{"compound": "Ag1 Cu1 In2 Se4", "space_group": "Ama2", "method": "r2SCAN", "remark": "doubtful: it includes the strain energy of another functional's geometry", "energy relative to the I-4 order [meV/atom]": 43.91}